First-principles data

RPBE on PBEsol geometries gives substitutional Ru on the Nb site at the 1/2⟨111⟩ edge dislocation in Nb in Im-3m (b = 1/2⟨111⟩, ξ ∥ ⟨112⟩, (110) glide plane, defect repeated periodically every 8.0 Å along the line) (remark: the same calculation in r2SCAN missed its lab check in other metals) a dislocation binding energy Eb (Eb > 0 means attraction) of 0.13 eV.

r²SCAN+rVV10//rev-vdW-DF2 predicts that *CH3CO → *CH3C + *O over Rh(100) (remark: the same calculation in rev-vdW-DF2 missed its lab check) has a barrier height from the adsorbed reactant to the transition state of 1.02 eV.

HSE06 on r²SCAN geometries gives an O atom (bonded to 2 Ga and 1 Zn; 3.97 Å from the defect) at an O vacancy holding two H (charge 0; as two H on metals; the missing O was bonded to 3 Ga; nearest metals Ga at 1.7 Å, Ga at 1.9 Å, Ga at 2.0 Å, Ga at 3.2 Å and Zn at 3.2 Å) in amorphous Ga-Zn-O with Ga:Zn = 5:1 (remark: such values missed their lab check; a learned potential made the glass; includes a lasting rearrangement of the glass) a nuclear quadrupole coupling constant C_Q of ¹⁷O of 5.14 MHz.

G0W0@ωB97X-D3(BJ)//ωB97X-D3(BJ) gives gaseous ZnMe(OPh) (name: methyl(phenoxo)zinc) (remark: not checked against measurements) a binding energy of occupied level 8 counted down from the HOMO, degenerate levels counted once of 14.1 eV, a binding energy of occupied level 9 counted down from the HOMO, degenerate levels counted once of 14.2 eV, a binding energy of occupied level 10 counted down from the HOMO, degenerate levels counted once of 14.4 eV, a binding energy of occupied level 11 counted down from the HOMO, degenerate levels counted once of 15.3 eV, a binding energy of occupied level 12 counted down from the HOMO, degenerate levels counted once of 15.5 eV and a binding energy of occupied level 13 counted down from the HOMO, degenerate levels counted once of 16.6 eV.